Crystal  Symmetry  Theory  Vzz(O) [×10²¹ V/m²]  EFG asymmetry parameter η at the O site  Absolute value of eQV_zz/h at the oxygen nucleus [MHz]  Maximum oxygen nuclear quadrupole resonance (NQR) frequency [MHz]
monoclinic Fe4OF7  Cc, #9  r²SCAN+U  -3.73  0.16  2.31  0.689